3C-carborundum [F-43m, cubic], W-on-C substitution, 1×10²⁰ cm⁻³ defects in the +4 charge state, W displaced on relaxation into an interstitial–vacancy-like pair, without phonon–carrier scattering by HSE06 (partly with r²SCAN force constants) + T-matrix and Boltzmann transport (remark: the same calculation in r2SCAN missed its lab check on dopants that give free carriers; may not be converged in the phonon mesh) => κL (300 K, defect mass perturbation only) 171 W/(m K)
diamond (carbon), substitutional Te, defect charge +2, concentration 1e20 cm⁻³, carrier-phonon scattering not included by HSE06 (partly with r²SCAN force constants) + T-matrix and Boltzmann transport (remark: the same calculation in r2SCAN missed its lab check on dopants that give free carriers; from a small supercell, whose images affect the defect strongly) => lattice thermal conductivity κL at 300 K for a boundary mean free path of 20 nm 63.4 W/(m K), lattice thermal conductivity κL at 300 K for a boundary mean free path of 100 nm 169 W/(m K), lattice thermal conductivity κL at 300 K for a boundary mean free path of 1000 nm 305 W/(m K)
aluminium nitride, B-on-N substitution, 1×10²⁰ cm⁻³ defects in the +4 charge state, B displaced on relaxation into an interstitial–vacancy-like pair, without phonon–carrier scattering by r²SCAN + T-matrix and Boltzmann transport (remark: this method missed its lab check on dopants that give free carriers; the defect's scattering is probably a little low) => κL (⊥ c, 300 K) 114 W/(m K), c-axis lattice thermal conductivity κL at 300 K 105 W/(m K)